Simulation summary

crystal, space group, system, method, lowest direct QP gap from one-shot GW starting from r2SCAN [eV], energy of the minimum direct gap above Eg in r²SCAN-based G₀W₀ [eV], experiment
Ca2PF, Pmmn, -, G0W0 from r2SCAN, 2.55, 0.00, -
HfZrO4, P-1, -, G0W0 from r2SCAN, 5.87, 0.06, -
Mg3As2, Pbcn, start: r²SCAN, G0W0 from r2SCAN, 1.96, 0.00, "Mg3As2 (cubic, Ia-3): band gap 2.6 eV"
InGaS2, R3m, start: r²SCAN, G0W0 from r2SCAN, 2.28, 0.00, -
CsRb2OBr, P4/mmm, -, G0W0 from r2SCAN, 2.10, 0.00, -
RbNb(PO4)2, R-3, -, G0W0 from r2SCAN, 5.86, 0.15, -
RbNbO3, R3m, start: r²SCAN, G0W0 from r2SCAN, 5.19, 0.84, -
LuZnPO, R-3m, -, G0W0 from r2SCAN, 1.93, 0.05, -
Tl2SrHfS4, C2/c, start: r²SCAN, G0W0 from r2SCAN, 2.88, 0.43, -
InAl4Sb5, Imm2, -, G0W0 from r2SCAN, 1.84, 0.14, -
rhombohedral BaTiO3, R3m, -, G0W0 from r2SCAN, 4.64, 0.40, "BaTiO3 (P4mm): smallest direct gap 3.05 eV (298 K, optical absorption)"
defect chalcopyrite HgGa2Se4, I-4, -, G0W0 from r2SCAN, 2.13, 0.00, "smallest direct gap 1.95 eV (thiogallate, 300 K, optical)"